crystal; symmetry; system; method; calculated band gap [eV]
HfIrNi; P2₁/m, no. 11; -; r2SCAN+rVV10; 0.00
TiBi2; I4/mcm; -; MVS; 0.00
Ru2ZnO6; P42/mnm; (101) surface, 8.1 Å film; DFT-PBEsol; 0.00
NdB₃O₆; C2/c, no. 15; -; DFT-PBEsol; 0.62